r²SCAN+SOC gives vanadium disilicide (space group P3₁12, no. 151) a density of states within about 0.4 eV of the Fermi level of 0.438 states/eV per atom.
DFT-r2SCAN gives ScInO3 (space group R3c) a mean electronic relative permittivity of 4.356, a long-wavelength refractive index (mean over directions) of 2.087 and a birefringence (extraordinary less ordinary index) of -0.062.
DFT-PBE predicts that a (112̄0) slab of hexagonal MnCoGe (4.1 Å thick layer) has a mean distance to the nearest neighbour of 2.476 Å, a distance between the film's outermost nuclei of 2.452 Å and a shortest distance between two atoms of 2.456 Å.
PET-OMAD-S (machine-learned potential) predicts that ZrTi₂N₃ (space group Immm, no. 71) has a volume of 10.2 Å³/atom.